Calculated properties

| compound | symmetry | system | functional | remark | result |
|---|---|---|---|---|---|
| WCl₆ adsorbed on a β-Si₃N₄(0001) surface terminated with 6.0 NH₂ nm⁻² and 6.0 NH nm⁻² | - | undissociated, 0.67 molecules/nm² | r2SCAN+rVV10 | the gap nearly closes, so it's sensitive to the cell and method | net Bader charge on the adsorbate -0.43 e; vacuum level shift on adsorption 1.52 eV; magnitude of the adsorbate's Hirshfeld spin moment 0.42 μB |
| low-density non-crystalline InGaZnO₄ (mass density 5.24 g/cm³) | - | O atom (bonded to 2 Ga and 1 Zn at 1.84 to 1.98 Å), pristine structure from quench run 2 | LAK on r2SCAN geometries | such values missed their lab check; a learned potential made the glass | quadrupole coupling C_Q of ¹⁷O 5.27 MHz |
| wurtzite GaN doped with 16.7% Gd on the cation sites | - | (0001) growth plane, -2% biaxial strain, disorder represented by a single quasi-random Ga₄₀Gd₈N₄₈ supercell | DFT-PBEsol | not checked against measurements | static permittivity perpendicular to c (at fixed strain) 11.08; static permittivity along c (at fixed strain) 12.74 |
| N₂H₄ on Ru(0001) precovered with 1.3 ethylbenzene molecules per nm² | - | 1.59 nm² cell, PhEt: ethylbenzene | rev-vdW-DF2 | this method missed its lab check on clean surfaces | adsorption energy (negative if bound) -1.34 eV |
| free-standing (101) slab of tetragonal (P42/nmc) HfO₂ with 6 cation layers | - | 3.6 × 3.6 × 5.2 Å cell setting, bare surfaces, 2 Hf replaced by Lu in the topmost cation layer and 1 O removed from the slab per 45 Å² cell | LDA on r2SCAN+rVV10 geometries | the same calculation in r2SCAN+rVV10 missed its lab check; the doped film is only metastable; includes the doped film's leaving its phase with the dopants in the middle | segregation energy from the film's middle (negative if favorable) -0.114 eV per Lu |
| a regular Zn-O bond near the interface of amorphous HfO2 on amorphous InGaZnO4 | - | 0.4 Å into the amorphous HfO2 from interface 1, total charge 0, reaction: Zn-O + H2 → Zn-H + H-O | DFT-r2SCAN | one path at one site in one model; the reactants have a lower arrangement; not checked against measurements | energy of the initial state relative to the neutral site alone and H2 in the gas 1.45 eV |
| aqueous conversion of [Ti(H3SiO4)(OH)3(H2O)2] (distorted octahedral, singlet, ligand bound by 1 O, protonated at O ×3) to [Ti(H3SiO4)(OH)3(H2O)] (trigonal bipyramidal, singlet, ligand bound by 1 O, protonated at O ×3) | - | balanced by liquid water; ligand, in any protonation state: silicate | LC-ωPBE-D3(BJ)/SMD//B3LYP-D4 with no outer waters | not checked against measurements | standard Gibbs energy change at 25 °C -12.1 kJ/mol |
| free-standing HfO₂ slab (parent phase: monoclinic P21/c, orientation: (001), cation layers: 6) | - | 2×1 cell, bare, doped with 1 La for Hf and 1 interstitial H per 53 Å² cell, dopants in the second cation layer | one-shot HSE06 on r2SCAN+rVV10 orbitals and geometries | not checked against measurements; includes a lasting rearrangement of the host; includes a move of the H to the surface | solution energy (taking up hexagonal La2O3 and H2O and giving off monoclinic HfO2) 0.238 eV per La |
| Si₂₈B₂₄N₅₄C₈H₁₀ model of amorphous SiBCN with 8 at.% hydrogen | - | reaction B-N + NH3 → B-NH2 + H-N of one molecule with one B-N bond, at one 1.58 Å bond picked as typical, with the attacked B bonded to 3 N, and the leaving N to 3 B and 1 Si at angles of 103°, 106° and 136° to the bond, with the molecule beside it, before it reacts | r2SCAN+rVV10 | the glass is a bond-switching model; other bonds change too | distance from the attacked B to the leaving N 1.60 Å; distance from the attacked B to the molecule's N 3.39 Å; distance from the molecule's N to the transferred H 1.02 Å; distance from the leaving N to the transferred H 2.58 Å |
| zinc-blende GaP | F-43m | Zr on Ga's site | DD-RSH-CAM | less sure for a partly filled d or f shell; this method missed its lab check | transition level above valence band (+1/0) 1.39 eV; transition level below conduction band (+1/0) 0.92 eV; transition level above valence band (0/-1) 2.04 eV; transition level below conduction band (0/-1) 0.27 eV |
| α-quartz SiO₂ | - | defect pair of a H interstitial defect and an As-on-Si substitution (Hᵢ–As_Si), charge +1, spin 1/2, about C1 symmetry, nucleus: O with 1 Si at 1.66 Å and 1 As at 1.71 Å, 1.71 Å from the atom with the most spin | DFT-HSE06 | this charge is never the stable one | principal ¹⁷O hyperfine value (smallest in size) -18.0 MHz; principal ¹⁷O hyperfine value (middle in size) -18.6 MHz; principal ¹⁷O hyperfine value (largest in size) -78.8 MHz; core-polarization part of the isotropic ¹⁷O hyperfine coupling 15.6 MHz |
| solution-phase equilibrium C₇H₄O₃²⁻ + [Cu(H₂O)₆]²⁺ ⇌ [Cu(C₇H₄O₃)(H₂O)₄]⁰ + 2 H₂O (solvent: water) | - | ligand, in any protonation state: salicylate | LC-ωPBE-D3(BJ)/SMD//B3LYP-D4 with no outer waters | the same calculation in ωB97M-V/SMD missed its lab check; the method's mean absolute error on like measurements is 8.8 log units | log10 of the binding constant at 25 °C 27.2 |
| bare W(110) | - | reaction MoOF4 → MoF4* + O* at a full inhibitor layer of bis(dimethylamino)dimethylsilane (bound by SiMe2(NMe2)2 → SiC4H12N* + C2H6N*; 1.3 per nm²), 1.48 nm² cell | rev-vdW-DF2//r2SCAN+rVV10 | not checked against measurements; from a constrained structure, not a true saddle; the top may be a constrained point on the way into the layer | transition-state energy (relative to the separated reactants) -1.00 eV; shift of the transition-state energy by the inhibitor (inhibited less uninhibited surface, each at its best site) 2.59 eV |
| 4-layer stack of InSe in AbbA CaaC AbbA BccB stacking | - | site letters run upward through the stack, cations lowercase and anions uppercase | rev-vdW-DF2 with spin-orbit coupling | not checked against measurements | valence band maximum relative to the vacuum above (at 0.15 of the way from Γ to K) -5.608 eV; share of the valence band maximum on layer 1 from the bottom 15 %; share of the valence band maximum on layer 2 from the bottom 34 %; share of the valence band maximum on layer 3 from the bottom 35 %; share of the valence band maximum on layer 4 from the bottom 16 %; conduction band minimum relative to the vacuum above (at Γ) -5.025 eV |
| the gas-phase ligand exchange HfF4 + Al(C2H5)3 → Hf(C2H5)F3 + Al(C2H5)2F | - | - | PBE0-D3(BJ)//ωB97X-D3(BJ) | not checked against measurements | reaction enthalpy at 298 K 12.6 kJ/mol |
| gas-phase reaction ZrCp(NEtMe)3 → ZrCp(NEtMe)2 + NEtMe | - | - | r2SCAN-D4//PBE0-D3(BJ) | not checked against measurements | bond dissociation enthalpy at 298 K 317.2 kJ/mol |
| gaseous V2F6O2 in the saturated vapor over solid VOF3 | - | layered structure, space group P21/c, 4 formula units per primitive cell | rev-vdW-DF2 | this method missed its lab check on differences between like compounds; melting and decomposition are ignored; the volume may be wrong, to judge by measurements; this functional's sublimation energies depend on the pseudopotentials | mole fraction (at the temperature where the vapor pressure is 1 Torr) 8.7e-11 |
| 4H-SiC | - | defect pair of a F interstitial defect and Si on the C site (Fᵢ–Si_C), 4H polytype, charge +1, Cs symmetry, atom: the defect's Si, with 1 F and 3 Si as neighbours | DFT-r2SCAN | - | on-site force constant (stiffest axis, with all other atoms held) 34.3 eV/Å²; on-site force constant (middle axis, with all other atoms held) 31.6 eV/Å²; on-site force constant (softest axis, with all other atoms held) 21.6 eV/Å² |
| [VO₂Cl₂(OH)]2- in aqueous media | - | trigonal bipyramidal, S = 0 | ωB97M-V/SMD//B3LYP-D4 with no outer waters | - | intrinsic atomic orbital charge on V 1.31 e; mean intrinsic atomic orbital charge per Cl ligand -0.67 e; intrinsic atomic orbital charge on the hydroxide ligand -0.59 e; mean intrinsic atomic orbital charge per oxo ligand -0.69 e; intrinsic atomic orbital charge on the most positive H 0.373 e |
| interstitial Li atom in densified a-SiO₂ | - | mean of per-cell minimum-energy sites | r2SCAN+rVV10 on r2SCAN geometries | not checked against measurements; the glass is a bond-switching model; charge or spin leaves the guest in some cells | transition level above valence band (+1/0) 5.29 eV |
| gaseous CF3OCHF2 | - | name: difluoromethyl trifluoromethyl ether | binary-encounter-Bethe (BEB) theory on Hartree-Fock orbitals with an ωB97M-V threshold | not checked against measurements | electron energy at the peak of the ionization cross section 125 eV |
| the gas-phase reaction GaH2(CF3) → GaH2 + CF3 | - | - | a collision-limit estimate on r2SCAN-D4//PBE0-D3(BJ) | not checked against measurements | log10 of an upper bound on the high-pressure rate constant in s⁻¹ (200 °C) -13.7; log10 of an upper bound on the high-pressure rate constant in s⁻¹ (300 °C) -8.3; log10 of an upper bound on the high-pressure rate constant in s⁻¹ (400 °C) -4.5 |
| MoH2Cp2 adsorbed on Si-terminated hexagonal MoSi2(10-11) | - | - | RPBE//rev-vdW-DF2 | the same calculation in rev-vdW-DF2 missed its lab check | adsorption energy (negative if bound) 0.03 eV; formation energy (against Mo(s), CH4(g) and H2(g)) 13.14 eV |
| zinc-blende InP | F-43m | P vacancy (VP), total magnetization (μB): 1 for q = 0, 0 for q = -1 | HISS | one charge is never the lowest (negative U); this method missed its lab check | transition level above valence band (0/-1) 1.19 eV; transition level below conduction band (0/-1) 0.54 eV |
| lone potassium adatom on suspended monolayer graphene with a carbon monovacancy | - | as adsorbed | r2SCAN+rVV10 | - | Bader charge of K 0.90 e; Hirshfeld moment of K 0.01 μB; net spin moment 1 μB; shortest K-C distance 2.79 Å |
| beta-Ga₂O₃ | - | Nb-on-Ga substitution (NbGa), octahedral Ga site, +2 charge state | DFT-PBEsol | - | distance from Nb to O (the 5th to 6th nearest O) 2.11 Å; stretching force constant between Nb and O (the 5th to 6th nearest O) 2.6 eV/Å² |
| bare Ru(0001) versus amorphous HfO2 with 6.7 OH per nm² | - | initial uptake of tetrakis(dimethylamido)hafnium after the inhibitor 3-hexyne (100 Pa; a full layer wherever it stays), precursor at 10 Pa | transition-state theory on optB88-vdW//r2SCAN+rVV10 (no better than guessing on published processes) | r2SCAN+rVV10 missed its lab check on sticking probabilities; first steps on ideal surfaces, not a film's selectivity; one patch of a glass that a learned potential made; this approach missed its lab check on selectivity; uptake on Ru(0001) is rough | log10 of the uptake rate on Ru(0001) over that on HfO2 (150 °C) -20.9; log10 of the uptake rate on Ru(0001) over that on HfO2 (250 °C) -18.9; log10 of the uptake rate on Ru(0001) over that on HfO2 (350 °C) -17.6 |
| Mo + Tc system (two neutral atoms in free space) | - | lowest state found, E(AB) − E(A) − E(B) | scalar-relativistic CCSD(T) | not checked against measurements; less sure, as one determinant describes the pair poorly | interaction energy (0.8 Å apart) 521.7 eV; interaction energy (1.6 Å apart) 1.960 eV; interaction energy (1.8 Å apart) -2.307 eV |
| C₂H₆ on the bare (101) surface of anatase TiO₂ | - | undissociated, 0.86 molecules/nm² | r2SCAN+rVV10 | - | net Bader charge on the adsorbate 0.01 e; vacuum level shift on adsorption -0.21 eV |
| Cl-covered Si(001)-2×1, with one Ge atom just under the site | - | reaction SiH4(g) + Cl* → H* + SiH3Cl(g) (exchange with a surface group; the two bonds swap partners) at a surface Si atom, 2.36 nm² cell | rev-vdW-DF2//r2SCAN+rVV10 | not checked against measurements; includes a rearrangement after desorption | desorption energy of the gaseous product -0.10 eV |
| β-LiAg | Pm-3m | monocrystalline, zero surface specularity, mean over crystallographic orientations | r2SCAN with spin–orbit coupling + a Boltzmann size-effect model | not checked against measurements; its bulk resistivity comes from a calculation that missed its lab check | thin-film resistivity at 295 K (5 nm thick) 17.7 μΩ cm; thin-film resistivity at 295 K (10 nm thick) 12.9 μΩ cm; thin-film resistivity at 295 K (20 nm thick) 10.3 μΩ cm; thin-film resistivity at 295 K (50 nm thick) 8.69 μΩ cm |
| TaAs | I41md | free-standing 1.76 nm thick (001) film, 12 atomic layers, unlike faces with the top one Ta-terminated | DFT-r2SCAN | magnetic here, unlike the bulk, perhaps spuriously | largest atomic magnetic moment 0.82 μB; lowest atomic magnetic moment (negative if opposed to the largest) -0.03 μB; net sum of the atomic magnetic moments (per 12-atom cell) 0.87 μB |